Simulation summary

r2SCAN run on ZrN (No. 225), in uniaxial strain normal to (111), lateral lattice held finished: P-wave modulus M at small strain = 431 GPa